First-principles data

rev-vdW-DF2 gives La4Pd4ZnSn3 [Pm] (remark: doubtful: it includes the strain energy of another functional's geometry) a ΔH_mix relative to LaPdZn (Pnma) and LaPdSn (Pnma) of 14.96 meV atom⁻¹.